DFT results

DFT-HSE06 run on PdNi3In6 (space group No. 156), neutral C at an interstitial site, 30-atom supercell, referenced to the pure elements (remark: doubtful: it includes the strain energy of another functional's geometry) finished: energy of formation = 3.8 eV